r²SCAN predicts that Mn substituting for Cr in Hf2CrN3 (space group P-3m1) (1 in 8) has an energy of substitution of 0.1 eV. r²SCAN gives Se replacing Te (site 3 of 5) in monoclinic Ge3SbTe5Tl (space group Cm, no. 8) (substitution level 1/15) a calculated width of the largest electronic gap close to E_F of 0.529 eV and a calculated occupied-unoccupied gap of 0.529 eV. HSE gives triclinic C2Hf4MoN4Nb (space group P1, no. 1) a calculated E_g of 0.0 eV. GGA-PBEsol gives a neutral H interstitial defect in orthorhombic scandium indium nitride (Sc4In3N7) (space group Imm2, no. 44) (calculated in a cell of 28 atoms) (remark: doubtful) a net spin magnetization integrated over the cell of 0.189 Bohr magnetons and a largest local magnetic moment (spin contribution) of 0.019 Bohr magnetons. GGA-PBEsol gives SrZn2InGa (space group I4mm) an average volume per atom of 22 Å^3/atom. r²SCAN+SOC gives Au replacing Ni in L12 GeNi3 (4.17% Au doping) a density of states within about 0.4 eV of the Fermi energy of 0.589 states/eV per atom. GGA-PBEsol predicts that Co replacing Zr (3-fold site) in hexagonal zirconium monoxide (substitution level 1/18) has an energy of substitution of 4.5 eV. DFT-LDA gives Au replacing Pd in tetragonal Pd-Ga compound PdGa5 (space group I4/mcm, no. 140) (substitution level 1/4) (remark: doubtful) a density of states within about 0.4 eV of the Fermi energy of 0.235 states/eV per atom.